Calculated properties

1. NaLi4NBr2 (R-3m), (11-20) surface, 5.7 Å film: MGGAC ionization potential 3.61 eV
2. ullmannite-type BiIrTe(001) slab, t_film = 6.5 Å: TASK ionization potential 4.56 eV
3. Pb3SSeTe(100) slab (C2/m, no. 12), t_film = 13.0 Å: r2SCAN ionization potential 4.55 eV
4. Nowotny–Juza AsLiZn(110) slab, t_film = 12.5 Å: HISS+SOC ionization potential 4.56 eV
5. ordered Ba0.5Sr0.5ZnSn(11-20) slab (P-3m1, no. 164), t_film = 4.6 Å: PBEsol ionization potential 3.12 eV
6. HgPSb(11-20) slab (P3m1, no. 156), t_film = 5.8 Å: r2SCAN ionization potential 4.82 eV
7. scheelite-type CsTcO4 (I41/a), (001) surface, 3.5 Å film: HLE16 ionization potential 9.22 eV
8. Cl6InNiRb(11-20) slab (P312, no. 149), t_film = 6.3 Å: PBEsol ionization potential 6.31 eV